Relaxed structures from a DFT study of HCHO adsorbed on bare Ge(100), with buckled dimers (p(2×2))

They can include metastable forms and reference structures, such as a clean host or a free molecule. Learned potentials proposed many of the starting structures, and made any amorphous part.

A slab (Ge56H16), relaxed in r2SCAN+rVV10 with the first 32 atoms held:
72
Lattice="11.3135 0 0 0 11.3135 0 0 0 27" pbc="T T F"
H 3.683 0.842 5.007
H 9.322 0.855 5
H 4.815 1.974 5.007
H 10.459 1.992 5
H 0.855 3.665 5
H 6.498 3.683 5.007
H 1.992 4.802 5
H 7.63 4.815 5.007
H 3.665 6.511 5
H 9.34 6.498 5.007
H 4.802 7.649 5
H 10.472 7.63 5.007
H 0.842 9.34 5.007
H 6.511 9.322 5
H 1.974 10.472 5.007
H 7.649 10.459 5
Ge 2.828 0 5.938
Ge 8.485 0 5.938
Ge 0 2.828 5.938
Ge 5.657 2.828 5.938
Ge 2.828 5.657 5.938
Ge 8.485 5.657 5.938
Ge 0 8.485 5.938
Ge 5.657 8.485 5.938
Ge 1.414 1.414 7.353
Ge 7.071 1.414 7.353
Ge 4.243 4.243 7.353
Ge 9.899 4.243 7.353
Ge 1.414 7.071 7.353
Ge 7.071 7.071 7.353
Ge 4.243 9.899 7.353
Ge 9.899 9.899 7.353
Ge 11.295 0.018 8.763
Ge 8.53 2.784 8.762
Ge 2.792 2.862 8.76
Ge 0.013 5.637 8.758
Ge 5.651 5.663 8.764
Ge 2.858 8.456 8.756
Ge 8.451 8.521 8.76
Ge 5.677 11.3 8.758
Ge 4.232 1.424 10.079
Ge 7.096 4.218 10.091
Ge 9.89 7.081 10.079
Ge 1.424 9.889 10.087
Ge 4.25 7.063 10.243
Ge 9.912 1.402 10.279
Ge 1.382 4.239 10.262
Ge 7.074 9.931 10.263
Ge 2.777 0.059 11.464
Ge 5.644 2.834 11.472
Ge 8.479 5.669 11.472
Ge 11.255 8.537 11.464
Ge 2.837 5.644 11.687
Ge 5.669 8.476 11.687
Ge 0.015 2.809 11.755
Ge 8.505 11.299 11.755
Ge 1.349 7.11 13.031
Ge 4.202 9.964 13.031
Ge 1.494 1.344 13.113
Ge 7.112 1.58 13.061
Ge 4.196 4.098 13.066
Ge 9.733 4.201 13.061
Ge 7.215 7.117 13.066
Ge 9.969 9.819 13.113
Ge 6.337 4.976 13.837
Ge 1.988 9.325 13.84
Ge 4.935 0.821 13.853
Ge 10.492 6.378 13.853
Ge 0.335 10.978 14.61
Ge 3.183 2.423 14.658
Ge 8.025 3.288 14.67
Ge 8.89 8.13 14.658
